DFT results

compound & symmetry & system & theory & remark & relative energy vs. the R-3m ordering with 25% heteroatomic pairs [meV/atom] \\
\hline
rhombohedral CaO2Zn & R-3m & R3m order with 50% unlike pairs & rigid-ion Morse (force field) & - & 3.546 \\
MgZnO2 & R-3m & R-3m order with 12% unlike pairs & PBE+D3(BJ) & doubtful: it includes the strain energy of another functional's geometry & 0.489 \\
rhombohedral CNNbTa & R3m & - & PET-MAD-S 1.6 (machine-learned potential) & - & -8.022 \\